* elementary step Mo(NH<sub>3</sub>)(PF<sub>3</sub>)* → Mo(NH<sub>2</sub>)(PF<sub>3</sub>)* + H* on β-Mo<sub>2</sub>N(001) (Mo/N termination): harmonic transition-state theory on RPBE//rev-vdW-DF2 log10 of the backward rate constant in s⁻¹ (300 °C, per site at unit coverages) -1.5
* the reaction SiHI2* → SiI2* + H* on Si-terminated Mo3Si(110) precovered with 14.8 F per nm², 1.35 nm² cell: harmonic transition-state theory on r²SCAN+rVV10//rev-vdW-DF2 (remark: the same calculation in rev-vdW-DF2 missed its lab check on clean surfaces' barriers; the surface itself rearranges; the layer rearranges into a lower form than its reference; the layer has a lower arrangement that the search missed; the layer rearranges into a higher form than its reference, and a lower one may exist; may include a further rebuilding of the surface) log10 of the backward rate constant in s⁻¹ (300 °C, per site at unit coverages) 6.6
* CH<sub>3</sub>CH<sub>2</sub>CH<sub>3</sub>* → CH<sub>3</sub>CH<sub>2</sub>CH<sub>2</sub>* + H* on D0₂₃-ZrAl<sub>3</sub>(110), Al-terminated: harmonic transition-state theory on RPBE//rev-vdW-DF2 log10 of the backward rate constant in s⁻¹ (300 °C, per site at unit coverages) 3.0, log10 of the reaction probability per collision from the gas (300 °C) -16.8
* the reaction SiH3CH3* → CH3* + SiH3* on Ni/Si-terminated NiSi(111) precovered with 6.9 Cl per nm², 1.16 nm² cell: harmonic transition-state theory on optB88-vdW//rev-vdW-DF2 (remark: the same calculation in rev-vdW-DF2 missed its lab check on clean surfaces' barriers; the layer rearranges into a higher form than its reference, and a lower one may exist; the barrier may be too high, as the path starts above the reactants' lowest state; the saddle has no imaginary mode on a rigid slab) log10 of the backward rate constant in s⁻¹ (300 °C, per site at unit coverages) -6.2